DFT results

compound; symmetry; system; theory; remark; result
reaction AlH2(acac)* → AlH(acac)* + H* on Cu(111); -; acac: acetylacetonate; RPBE//rev-vdW-DF2; "the saddle is mainly another motion than the bond's breaking; further bonds break past the saddle"; "barrier height from the adsorbed reactant to the transition state 0.07 eV; transition-state level on the energy profile, with the gas-phase reactant as zero -0.18 eV"
beta-Si3N4; -; Os replacing Si (OsSi), net spin 0 μB at charge -2 and 1 μB at charge -3; DFT (r2SCAN); "one charge is never the lowest (negative U); the spin is unsure; such barriers missed their lab check, and real ones can be far lower"; "height of the crossing point above the initial-state minimum in the configuration coordinate diagram, electron capture at q = -2 0.23 eV; Marcus barrier for electron capture in charge state -2 0.06 eV; Marcus activation energy for hole capture by the defect in charge state -3 1.52 eV"
WOF4 + AlH3 → WH(O)F3 + AlH2F ligand-exchange transition state in the gas phase; -; singlet path, step 2 of 2; ωB97X-D3(BJ); -; "Al-F internuclear distance for the bond formed in going from reactants to products 1.69 Å; MBO of the Al–F bond that forms in the reaction 0.88"
M-phase (P21/c) ZrO2 (110) film with 8 layers of metal ions and vacuum on both sides; -; at -1.5% biaxial strain, bare; r²SCAN+rVV10; not checked against measurements; "in-plane σ_bulk parallel to the 5.21 Å cell edge at the same strain (σ > 0 in tension) -3.37 GPa; in-plane σ_bulk perpendicular to the 5.21 Å cell edge at the same strain (σ > 0 in tension) -6.42 GPa; magnitude of σxy in the identically strained bulk (x along the 5.21 Å cell edge, y in-plane) 0.30 GPa; surface stress along the 5.21 Å cell edge (tensile positive) -3.77 N/m; in-plane surface stress normal to the 5.21 Å lattice vector (positive = tensile) 1.35 N/m; magnitude of the surface shear stress along the 5.21 Å cell edge 0.44 N/m"
c-In2O3; -; pair made of a vacancy on the In sublattice and F replacing O (VIn–FO), charge -1, spin 1/2, on the In site with 6 O at a mean 2.19 Å, about C1 symmetry, nucleus: In with 6 O at 2.11 to 2.27 Å, 2.27 Å from the atom with the most spin; PBEsol on HSE06 geometries; "this charge is never the stable one; the sign means little, as η is near 1"; ¹¹⁵In nuclear quadrupole coupling constant -177 MHz
gas-phase reaction Si3H8 → Si(SiH3)2 + H2; -; -; transition-state theory on r²SCAN-D4//PBE0-D3(BJ); "not checked against measurements; the saddle lies below the separated products"; "log10 k∞ (s⁻¹) at 200 °C -9.0; log10 k∞ (s⁻¹) at 300 °C -4.4; log10 k∞ (s⁻¹) at 400 °C -1.3"
the gas-phase reaction Al(CH3CH(CH3)O)(CH3)2 + Si(CH3)(OSiH3)3 → Al(CH3)3 + Si(OSiH3)3(OCH(CH3)2); -; "second reactant: a molecular model of a methyl; surface modeled: a low-k organosilicate"; r²SCAN-D4//ωB97X-D3(BJ); not checked against measurements; H(products) − H(reactants) at 298 K 33.3 kJ/mol
HfO2/Si(001) interface with a nearby oxygen vacancy; -; 1.0 Å into the amorphous HfO2 from interface 2, the lower (001) face of Si against HfO2, at a site bonded to 1 Hf + 1 Si; hybrid DFT (HSE06); one site in one model; "total spin magnetisation in charge state +2 0.00 μ_B; shortest Si-Hf distance across the vacancy in charge state +2 4.10 Å"
gas-phase dissociative electron attachment e⁻ + APTES → CH3CH2OSi(CH2CH2CH2)(OCH2CH3)2 + NH2⁻; -; parent molecule: (3-aminopropyl)triethoxysilane; B2GP-PLYP-D3(BJ)//ωB97X-D3(BJ); not checked against measurements; 0 K thermochemical limit for the reaction 2.90 eV
gaseous GeOCl⁻; -; singlet, anion of: chlorooxogermanium; ωB97X-D3(BJ); -; zero-point energy correction 0.086 eV
amorphous InGaZnO4; -; O atom (bonded to 1 In, 1 Ga and 1 Zn at 1.93 to 2.07 Å), defect-free, quenched sample 5; LAK on r²SCAN geometries; "such values missed their lab check; a learned potential made the glass; the sign means little, as η is near 1"; oxygen-17 quadrupolar coupling C_Q -2.85 MHz
Mo; -; V_{Mo}-mediated Mg_{Mo} diffusion, path: the lowest for long-range travel; RPBE; "a rival form or path lies close; the same calculation in PBEsol missed its lab check"; "lowest principal value of the migration dipole tensor, P_saddle − ⟨P_ground⟩ with the ground state averaged over its orientations (positive when it dilates the lattice) -3.4 eV; intermediate principal component of the activation elastic dipole, saddle point minus orientation-averaged ground state (positive if it expands the crystal) 0.9 eV; maximum eigenvalue of the elastic dipole difference P_saddle − ⟨Pgs⟩, with ⟨ ⟩ the average over orientations (positive = expansive) 3.2 eV"
gaseous Zr(MeCp); -; name: (methylcyclopentadienyl)zirconium; ωB97M-V//ωB97X-D3(BJ); a ground state's spin is unsure; ΔE_relax (cation, neutral geometry → cation geometry) -0.02 eV
Σ5 (001) twist grain boundary in C11b WSi2; -; -; PBEsol + Landauer transport; "the same calculation in r2SCAN missed its lab check on pure metals' clean boundaries; a lower structure may exist; sensitive to the cell, as the crystal has few channels"; "specific resistance 18.0 fΩ m²; average reflection probability R 72.9 %; Landauer conductance per unit area 0.04056 ×10¹⁵ S/m²"
amorphous SiCN:H dielectric whose H atomic fraction is 39% (represented by Si36N22C28H54); -; reaction Si-N + HF → Si-F + H-N of one molecule with one Si-N bond, at one 1.76 Å bond picked for a low transition state, with the attacked Si bonded to 1 H, 1 N and 2 C, and the leaving N to 3 Si at angles of 106° and 117° to the bond; r²SCAN+rVV10; "this method missed its lab check on reaction energies; the glass is a bond-switching model"; product-state energy with the free molecule plus empty glass as the zero of energy (negative = more stable) -1.30 eV
aqueous conversion of [B(C4H4O6)(OH)] (trigonal planar, singlet, ligand bound by 2 alcohol O, protonated at carboxyl O ×2) to [B(C4H4O6)(OH)(H2O)] (tetrahedral, singlet, ligand bound by 1 alcohol O and 1 carboxyl O, protonated at alcohol O and carboxyl O); -; "balanced by liquid water; ligand, in any protonation state: L-tartrate"; ωB97M-V/SMD//B3LYP-D4 with 12 explicit outer waters and a learned potential's vibrations; "not checked against measurements; unsure by about 10 kJ/mol"; ΔG° at 25 °C 1.0 kJ/mol
wurtzite CdS; -; interstitial P (P_{i}); DD-RSH-CAM; this charge state isn't settled; "r_min(P–S), charge state q = +3 2.14 Å; r_min(P–S), charge state q = +1 2.10 Å; r_min(P–S), charge state q = 0 2.07 Å; r_min(P–S), charge state q = -1 2.12 Å"
Ir; Fm-3m; interstitial S at the 1/2⟨110⟩ edge dislocation, Burgers vector 1/2⟨110⟩, line along ⟨112⟩, glide plane (111), one defect per 9.4 Å of line; DFT (PBEsol); -; "S nearest-neighbour distance at the dislocation core 2.25 Å; Löwdin charge on S at the dislocation core 0.18 e; lowest-energy site to core center distance 1.2 Å; excess Voronoi volume of its most stable site in the clean dislocation core 4.7 %"
gaseous Te(OMe)2⁻; -; doublet, anion of: dimethoxotellurium; ωB97X-D3(BJ); -; "r(Te-O) (center to ligand) 2.134 Å; O–Te–O interatomic angle 174 °"
gaseous TaPhF4; -; name: tetrafluoro(phenyl)tantalum; PBE0-D3(BJ)//ωB97X-D3(BJ); not checked against measurements; "vertical IP 9.67 eV; IE_ad 9.24 eV; EA_v 0.86 eV; EA (adiabatic) 1.26 eV; vertical electron detachment energy of the anion 1.69 eV"
regular Al-O bond near the interface of orthorhombic Hf0.5Zr0.5O2(100) on amorphous Al2O3; -; 1.1 Å into the amorphous Al2O3 from interface 1, total charge 0, reaction: Al-O + H2 → Al-H + H-O; r²SCAN + harmonic transition-state theory; "one path at one site in one model; an end point may not be fully relaxed; only H's modes are counted; no tunnelling; not checked against measurements"; "kH/kD for the forward reaction at 125 °C 1.3; kH/kD for the forward reaction at 400 °C 1.5; KIE (kH/kD) of the reverse reaction at 125 °C 1.3; KIE (kH/kD) of the reverse reaction at 400 °C 1.3"
α-cristobalite SiO2(101) with 4.9 single silanols per nm²; -; "band of the bend of CH bonded to two C and Hf (mixed with the C-C stretch of CH bonded to two C and Hf; O-C stretch of CH3 bonded to O; the 2nd highest in wavenumber of 5 such; 6 modes per cell) at the reacting site after the step O-H* + Hf(MeCp)2Me(OMe) → O-Hf(MeCp)2(OMe)* + CH4, 1.6 nm² cell"; r²SCAN+rVV10; the product may have lower forms; assigned motion's contribution to the vibrational band 51 %
Si dangling bond (backed by three O) with added H near the interface of nitrided SiO2 on Si(001); -; 5.9 Å into the amorphous SiO2 from interface 1; DFT (r2SCAN); "one site in one model; a lower structure may be missing; the same calculation in HSE06 missed its lab check"; "binding energy (positive if bound) relative to interstitial H 5.2 Å into the amorphous SiO2 (Fermi level at the VBM of Si) 3.11 eV; binding energy (positive if bound) relative to interstitial H 5.2 Å into the amorphous SiO2 (Fermi level at mid-gap of Si) 3.49 eV; binding energy (positive if bound) relative to interstitial H 5.2 Å into the amorphous SiO2 (Fermi level at the CBM of Si) 3.14 eV"
clean Co(0001); -; tetrakis(dimethylamido)molybdenum adsorbed, 0.84 nm² cell; r²SCAN+rVV10; crowded by its periodic images; "adsorption-induced change in cell dipole moment, positive with the positive end outward 0.93 e Å; adsorption-induced change in work function, ΔW -1.98 eV; ZPVE contribution to the adsorption energy 0.09 eV; ΔS_ads (harmonic, 250 °C, 1 bar) -279 J/(mol K)"